Calculated properties

[r2SCAN-D4/SMD//B3LYP-D4] Si nitride Si-N bond cleavage by HF₂⁻ (SiF₃-NH₂ cluster, aqueous phase), 3 further explicit waters, etchant at 1 mol/L, associative path (remark: this method missed its lab check): reactant-complex free energy at 25 °C, referenced to the free reactants = 23.1 kJ mol⁻¹, relative free energy ΔG of the adduct IM1 at 25 °C (separated reactants taken as zero) = -26.6 kJ mol⁻¹, free energy at 25 °C of the second activated complex (2 hydrogen transfers) relative to the sum of the individual reactant free energies = -23.9 kJ mol⁻¹, ΔG of the second intermediate vs. separated reactants (adduct, 25 °C) = -50.3 kJ mol⁻¹, G(TS3, Si-O forming) − G(separated reactants) at 25 °C = -40.2 kJ mol⁻¹, free energy of adduct intermediate IM3 with respect to the isolated reactants at 25 °C = -87.1 kJ mol⁻¹
[r2SCAN+rVV10] one adsorbed Au atom on an Cu(111) substrate (remark: this method missed its lab check on barriers): hopping barrier along the easiest diffusion direction = 0.063 eV
[binary-encounter-Bethe (BEB) theory on Hartree-Fock orbitals with an ωB97M-V threshold] gaseous AuMe(PF3), name: methyl(trifluorophosphine)gold (remark: not checked against measurements; Hartree-Fock's electronic state may differ from DFT's): total electron-impact ionization cross section at 70 eV = 12.9 Å², total electron-impact ionization cross section at 100 eV = 13.2 Å², total electron-impact ionization cross section at 200 eV = 11.3 Å², total electron-impact ionization cross section at 500 eV = 7.12 Å², total electron-impact ionization cross section at 1000 eV = 4.45 Å²
[rev-vdW-DF2] one Cd atom on a free-standing trigonal-prismatic (1H) TaS₂ monolayer lacking one S atom in the upper face and the S atom directly beneath it, where it lands (remark: the same calculation in r2SCAN+rVV10 missed its lab check): d⊥ from the sheet mid-plane = 2.32 Å
[r2SCAN+rVV10] nonpolar orthorhombic Pbcn polymorph of HfO₂ at cation fractions of 12.5% Al and 12.5% Nb, stress-free, one quasi-random Hf24Al4Nb4O64 cell: effective number of nearest neighbors of Al = 5.5, average bond distance of Al to its bonded neighbors = 1.938 Å, effective number of nearest neighbors of Hf = 5.8, average bond distance of Hf to its bonded neighbors = 2.072 Å, effective number of nearest neighbors of Nb = 5.5, average bond distance of Nb to its bonded neighbors = 1.978 Å
[HSE06 ΔSCF on r2SCAN+rVV10 geometries] β-Si₃N₄(0001) (6.0 NH₂/nm², 6.0 NH/nm²), Ti atom (in C4H14N3Ti; bonded to 3 N, and to N of the surface) of the adsorbed product of the step N-Ti(NMe2)3* + NH3 → N-Ti(NH2)(NMe2)2* + HNMe2 (earlier: Ti(NMe2)4 binds at N-H and loses NMe2 as HNMe2), coverage 0.67 per nm² (remark: not checked against measurements; the product may have lower forms; less sure, as electrons probably drifted into a level that the hole pulls down; less sure for a transition metal in a compound): core-level Ti 2p3/2 binding-energy shift (relative to Ti bonded to 4 N in gaseous Ti(NMe2)4) = -0.55 eV
[r2SCAN on HSE06 geometries] zinc blende gallium(III) arsenide, (N_As–V_Ga) defect complex, charge -2, spin 1/2, about C1 symmetry, nucleus: As with 4 Ga at 2.45 to 2.50 Å, 4.16 Å from the atom with the most spin: arsenic-75 quadrupolar coupling constant CQ = 13.6 MHz, Voronoi spin population of the atom = 0.042 electrons
[PBE0-D3(BJ)] gaseous [Sc(NEtMe)3]2: r_min(Sc–N), centre to ligand = 1.997 Å, maximum Sc-N distance between the central atom and its ligands = 2.217 Å, intrinsic atomic orbital (IAO) charge of the central Sc atom = 1.26 e, QTAIM atomic charge q(Sc) at the central atom = 1.97 e, distance between the two central atoms = 3.188 Å